formula	space group	case	theory	remark	result
SrCaSi$_{4}$	P$\bar{3}$m1	Na on the Ca site, site fraction 1/4	vdW-DF-C09	-	D(E) averaged from about 0.4 eV below to about 0.4 eV above E$_{F}$ 0.204 states/eV per atom
La5In3O	Fmmm	Ge substituting for In (9-fold site), 1 in 12	rev-vdW-DF2	doubtful: it includes the strain energy of another functional's geometry	substitution energy -0.67 eV